DFT results

| crystal | symmetry | case | functional | remark | result |
|---|---|---|---|---|---|
| NF3 | Fd-3 | - | r2SCAN+rVV10 | - | V/N 16.1 Å³ per atom |
| chalcopyrite BeGeN2 | - | - | r2SCAN+rVV10 | - | modulus of elasticity in shear 156 GPa; Young modulus 375 GPa |
| Cu2CdGeSe2S2 | C2 | - | strained cells' stresses (r2SCAN) | - | longitudinal elastic constant c_l (input to AMSET) 107 GPa |
| Sr2AgCu2V3O12 | I41/a | - | r2SCAN+U | - | bulk modulus 98 GPa |
| rock-salt TbAs | - | - | r2SCAN meta-GGA | - | ρ(300 K) 32.0 μΩ-cm |
| Ru4ZnSi3 | P-4m2 | - | r2SCAN meta-GGA | - | modulus of elasticity in shear 120 GPa; Young modulus 313 GPa |
| Cd2TiNbO6 | R-3 | - | r2SCAN meta-GGA | - | V/N 14.8 Å³ per atom |
| ZnSnN2 | P3m1 | (10-12) surface | r2SCAN meta-GGA | - | surface energy γ 1.46 J/m^2 |
| Sr2Pt2Ag | Immm | - | r2SCAN with the coupling to phonons | - | r2SCAN Sommerfeld coefficient 4.51 mJ/(mol K²) |
| Ni3As | I4/mmm | - | DFT (PBEsol) | - | crystallographic density D_x 9.38 g/cc; energy relative to competing phases 45 meV per atom; electronic density of states at the Fermi level N(E_F) 0.38 per eV per atom |
| Cs4VSe4(110) surface | I41/acd | - | r2SCAN meta-GGA | - | surface energy γ 0.21 J/m^2 |
| Nb2Fe4ZnSn | R-3m | - | r2SCAN meta-GGA | - | total magnetic moment per atom 0.00 μB/atom |
| RbCuCdTe2 | Pnma | (100) surface | r2SCAN+rVV10 | - | surface energy γ 0.32 J/m^2 |
| Al2Rh4O9 | P-3c1 | temperature: 300, mass of: Al, mass: 102.9 | Boltzmann equation in r2SCAN, with Al's mass set to 102.9 | - | coherence fraction κ_C/(κ_P + κ_C) at 300 K from r2SCAN BTE calculations with one element's mass modified 1.31 %; four-phonon contribution to the total scattering rate of heat-carrying phonons at 300 K with one element's mass modified (BTE, r2SCAN) 2.8 %; mean free path Λ_50 at which the normalized cumulative κ_lat reaches 0.5 (r²SCAN BTE, one element's mass modified, T = 300 K) 234.4 nm; κ_L along a at 300 K (BTE, r2SCAN, one element's mass modified) 28.90 W/(m·K); b-axis lattice thermal conductivity at 300 K (BTE, r2SCAN) with the atomic mass of one element changed 28.90 W/(m·K); c-axis lattice thermal conductivity at 300 K from the Boltzmann transport equation in r2SCAN with the atomic mass of one element altered 23.86 W/(m·K) |
| V3B8 | Fmmm | spin-orbit: if heavy | r2SCAN with the coupling to phonons | - | γ (r2SCAN, with SOC correction if any) 9.62 mJ/(mol K²) |
| MgHgO2 | R-3m | - | r2SCAN+rVV10 | - | dn_avg/dP 8.15 10⁻³ per GPa; highest AO figure of merit for longitudinal acoustic waves 15.97 10⁻¹⁵ s³/kg; max. Brillouin FOM (n⁷p²/ρv) 181.7 10⁻⁹ m² s/kg |
| Mo2RuAl4B2 | Pmmn | - | DFT (PBEsol) | - | electrical resistivity of a square nanowire 8 nm wide at 300 K 37.3 μΩ-cm |
| Ag2HgAl2 | I4/mmm | - | r2SCAN+rVV10 | - | theoretical energy gap 0.00 eV |
| LiBaN | P4/nmm | - | r2SCAN+rVV10 | - | total magnetic moment per atom 0.00 μB/atom |
| Ge2As2S7 | Pna21 | gap: HSE06, wavelength: 193, period: 100, width: 30, height: 150 | an index that was given by hand | with an index that was given by hand | wire-grid polarizer extinction ratio at 193 nm 38.5 dB; wire-grid transmittance T at λ = 193 nm 29 %; refractive index n of the film at 193 nm 2.10; thin-film extinction coefficient (k) at λ = 193 nm 1.17 |
| ZrSnO4 | P2/c | temperature: 300, grain: 20 | Boltzmann equation in PET-MAD, on a structure that the potential relaxed and DFT didn't | - | coherence (tunnelling) conductivity normalised to total κ_L at 300 K (BTE, MLIP force constants) 3.17 %; four-phonon scattering fraction for heat-carrying phonons at 300 K (BTE, MLIP) 2.5 %; Λ at κ_cum/κ_L = 0.5 (MLP-based phonon BTE, 300 K) 40.4 nm; phonon thermal conductivity along a at 300 K from the BTE with MLIP force constants 13.15 W/(m·K); lattice thermal conductivity along the b axis at 300 K from the Boltzmann transport equation with a machine-learning potential 9.27 W/(m·K); κ_L along c at 300 K (MLIP-BTE) 13.23 W/(m·K) |
| RuInGa2 | P21/c | - | r2SCAN+rVV10 | - | crystallographic density D_x 7.78 g/cc; energy relative to competing phases 14 meV per atom; atomization energy per atom 4.18 eV per atom |
| KBiTeSe | R3m | temperature: 300 | Boltzmann equation in PET-MAD, on a structure that the potential relaxed and DFT didn't | - | coherence (tunnelling) conductivity normalised to total κ_L at 300 K (BTE, MLIP force constants) 16.99 %; four-phonon scattering fraction for heat-carrying phonons at 300 K (BTE, MLIP) 10.5 %; Λ at κ_cum/κ_L = 0.5 (MLP-based phonon BTE, 300 K) 6.5 nm; phonon thermal conductivity along a at 300 K from the BTE with MLIP force constants 1.30 W/(m·K); lattice thermal conductivity along the b axis at 300 K from the Boltzmann transport equation with a machine-learning potential 1.30 W/(m·K); κ_L along c at 300 K (MLIP-BTE) 0.78 W/(m·K) |
| CsCu2VTe4 | C2 | - | HSE06 hybrid DFT | - | theoretical energy gap 1.29 eV |
| chalcopyrite InGaP2 | - | - | r2SCAN+rVV10 | - | V/N 22.6 Å³ per atom |
| ScAl14N15 | Cmc21 | - | HISS | - | theoretical HISS band gap 5.03 eV |
| HfW2O8 | P-3m1 | - | optB86b-vdW | - | crystallographic density D_x 6.33 g/cc; energy relative to competing phases 69 meV per atom |
| Cu3GeSe4 | I-42m | - | r2SCAN meta-GGA | - | total magnetic moment per atom 0.00 μB/atom |
| Rh7Ag2In8 | I4/mmm | - | r2SCAN meta-GGA | - | total magnetic moment per atom 0.00 μB/atom |
| Mn2TiO6 | P1 | - | PBEsol+U | - | total (electronic + ionic) dielectric constant 26.9 |
| MgI2(010) surface | Ibam | - | r2SCAN+rVV10 | - | surface energy γ 0.08 J/m^2 |
| SrIr2P2 | P3221 | - | Boltzmann equation in r2SCAN | - | off-diagonal fraction κ_OD/κ_L at 300 K (BTE, r2SCAN) 2.00 %; anisotropy factor κ_lat(max)/κ_lat(min) at T = 300 K from the BTE with the r2SCAN meta-GGA 1.74; r2SCAN BTE phonon thermal conductivity κ_ph in the direction of poorest heat conduction at 300 K 5.40 W/(m·K); mean phonon Γ/ω at 300 K (r2SCAN BTE) 0.80 %; average lattice thermal conductivity at 300 K (r2SCAN) 6.7 W/(m·K) |